Simulation summary

Compound, Space group, Theory, Result
Rb₄PbO₄, P-1, r²SCAN, mh* (14° from b) 7.2 mₑ; hole effective mass at 16° from [1−11] 11 mₑ; hole effective mass at 10° from [10−1] 16 mₑ
Mg₂ZnMnO₄, I-42m, r2SCAN+U, effective hole mass parallel to the ab plane 2.1 mₑ; mh* (∥ c) 30 mₑ
InGeTe₃, P-31m, r2SCAN+rVV10, effective hole mass parallel to the ab plane 0.43 mₑ; mh* (∥ c) 0.79 mₑ
K2UMoO6(IO3)2, P21/c, r²SCAN, hole mass along the b-axis 1.9 mₑ; effective mass of holes at 6° to the bc-plane normal 48 mₑ
Na₂CeMnCl₈, P2/m, r2SCAN+U+rVV10, mh* along [101] 1.3 mₑ; hole mass along the b-axis 4.1 mₑ
matlockite-type barium fluorobromide, -, r2SCAN+rVV10, effective hole mass parallel to the ab plane 2.3 mₑ; mh* (∥ c) 6.0 mₑ
Ca3Fe2Zr2SiO12, I41/acd, r2SCAN+U, effective hole mass parallel to the ab plane 44 mₑ; mh* (∥ c) 7.9 mₑ
RbMnSb, P4/nmm, r2SCAN+rVV10, effective hole mass parallel to the ab plane 0.56 mₑ
Ag₃TiF₇, R3m, r²SCAN, effective hole mass parallel to the ab plane 12 mₑ; mh* (∥ c) 10 mₑ
MgSb₂Te₄, C2/m, r2SCAN+rVV10, hole effective mass at 4° from the c axis 0.33 mₑ; hole mass along the b-axis 0.40 mₑ; effective mass of holes at 4° to the bc-plane normal 0.54 mₑ
K₂TiSi₃O₉, R3, r²SCAN, effective hole mass parallel to the ab plane 7.8 mₑ; mh* (∥ c) 11 mₑ
SrVO₃, P-1, r2SCAN+U, effective hole mass at 20 degrees from the direction perpendicular to the a–c plane 7.1 mₑ; effective mass of holes at 6° to the bc-plane normal 21 mₑ; hole effective mass at 16° from the c axis 30 mₑ
Ba₃MnO₅, I4/mcm, r2SCAN+U, effective hole mass parallel to the ab plane 5.0 mₑ; mh* (∥ c) 1.5 mₑ
NaGeH, P2₁/m, r²SCAN, m* of holes at 8° from the normal to (001) 0.10 mₑ; hole mass along the b-axis 0.88 mₑ; hole band mass in a direction inclined at 8° to [100] 2.8 mₑ
Li₂AmF₆, P-31m, r²SCAN, effective hole mass parallel to the ab plane 14 mₑ; mh* (∥ c) 5.4 mₑ
FrCuNpSe₃, Cmcm, r2SCAN+rVV10, "m*h,a 0.73 mₑ; mh* (∥ c) 1.9 mₑ; hole mass along the b-axis 29 mₑ"
NaTlSiF₆, P312, r²SCAN, effective hole mass parallel to the ab plane 2.3 mₑ; mh* (∥ c) 1.1 mₑ
C10H16FeN6O2, Cc, r2SCAN+rVV10, hole effective mass at 10° from [101] 11 mₑ; hole effective mass at 3° from [10−1] 14 mₑ; hole mass along the b-axis 27 mₑ
CsInIBr, Pm, r2SCAN+rVV10, m* of holes at 3° from the normal to (001) 0.31 mₑ; hole mass along the b-axis 0.81 mₑ; hole band mass in a direction inclined at 3° to [100] 1.1 mₑ
ScTaNbO₆, P4₂nm, r²SCAN, effective hole mass parallel to the ab plane 26 mₑ; mh* (∥ c) 3.1 mₑ
Sr3Ca3SnS8, R-3m, r2SCAN+rVV10, effective hole mass parallel to the ab plane 1.2 mₑ; mh* (∥ c) 1.3 mₑ
Na₇Al₂Sb₅, P2₁/m, r2SCAN+rVV10, effective mass of holes at 5° to the bc-plane normal 0.46 mₑ; hole mass along the b-axis 0.77 mₑ; hole effective mass at 5° from the c axis 4.4 mₑ
C₈H₈NO₉Pr, P-1, r2SCAN+rVV10, hole effective mass at 21° from [1−10] 5.4 mₑ; hole effective mass at 13° from [110] 32 mₑ
FeUCl₆, C2/m, r2SCAN+U+rVV10, hole effective mass at 15° from [10−1] 9.6 mₑ; hole effective mass at 15° from [101] 42 mₑ
Ba₂SrSi₆O₁₂N₂, P-3, r²SCAN, effective hole mass parallel to the ab plane 4.0 mₑ; mh* (∥ c) 3.1 mₑ
C₅H₃N₃O₂, P2₁/c, r2SCAN+rVV10, hole effective mass at 2° from the c axis 1.7 mₑ; effective mass of holes at 2° to the bc-plane normal 6.8 mₑ; hole mass along the b-axis 7.0 mₑ
LaCuTeSe, P2₁/c, r2SCAN+rVV10, hole effective mass at 10° from [101] 0.28 mₑ; hole mass along the b-axis 0.68 mₑ; hole effective mass at 18° from [10−1] 0.74 mₑ
brannerite-type PuTi₂O₆, -, r²SCAN, hole effective mass at 11° from the c axis 0.87 mₑ; hole mass along the b-axis 3.1 mₑ; effective mass of holes at 11° to the bc-plane normal 8.8 mₑ
Ba₂Ga(OH)₇, C2/c, r²SCAN, effective mass of holes at 4° to the bc-plane normal 6.2 mₑ; hole effective mass at 4° from the c axis 12 mₑ; hole mass along the b-axis 31 mₑ
Tl₂Ag₂ZrSe₄, C2/m, r2SCAN+rVV10, hole mass along the b-axis 0.46 mₑ; effective mass of holes at 10° to the bc-plane normal 0.53 mₑ; hole effective mass at 10° from the c axis 1.1 mₑ
Li₃CoFeO₅, C2/m, r2SCAN+U, hole mass along the b-axis 8.4 mₑ; m* of holes at 6° from the normal to (001) 8.8 mₑ; hole band mass in a direction inclined at 6° to [100] 26 mₑ
CaNiVO(PO₄)₂, Pnma, r2SCAN+U, hole mass along the b-axis 11 mₑ